{"formula": "HfPtSSe3", "sg": "Pm", "case": "neutral S-on-Pt antisite, 24-atom cell, from the pure elements", "xc": "PBE", "remark": "doubtful: it includes the strain energy of another functional's geometry", "E_f [eV]": 2.40}
{"formula": "SnSi3Ge4", "sg": "P-43m", "case": "neutral Sn_Ge, pure-element reservoirs, 32-atom supercell", "xc": "LDA", "E_f [eV]": 0.34}
{"formula": "ZrOSe", "sg": "P4/nmm", "case": "neutral H_i, pure-element reservoirs, 24-atom supercell", "xc": "PBE", "remark": "doubtful: it includes the strain energy of another functional's geometry", "E_f [eV]": 2.04}
{"formula": "Ru3CoNi2Al6", "sg": "P-3m1", "case": "neutral Va_Ru (site 2 of 2), pure-element reservoirs, 36-atom supercell", "xc": "MACE-MPA-0 (machine-learned potential)", "E_f [eV]": 1.17}
{"formula": "HZO (HfZrO4)", "sg": "Pc", "case": "neutral Va_O (site 3 of 4), pure-element reservoirs, 24-atom supercell", "xc": "optB88-vdW", "remark": "doubtful: it includes the strain energy of another functional's geometry", "E_f [eV]": 6.89}
{"formula": "platinum disulfide (PtS2)", "sg": "P-3m1", "case": "neutral Pt_i, supercell size: 27 atoms, chemical potential limit: S-rich", "xc": "PET-MAD-S 1.6+D3(BJ) (machine-learned potential)", "remark": "doubtful: it relaxed to a cell whose proportions differ from the given one's by over 8%", "E_f [eV]": 3.66}
{"formula": "TaWSi2C4", "sg": "P3m1", "case": "neutral Cu_i, pure-element reservoirs, 32-atom supercell", "xc": "PBE", "E_f [eV]": 2.11}
{"formula": "ZrMoTe4", "sg": "P2_1/m", "case": "neutral Va_Te (site 4 of 4), pure-element reservoirs, 24-atom supercell", "xc": "r2SCAN", "remark": "doubtful: it includes the strain energy of another functional's geometry", "E_f [eV]": 1.85}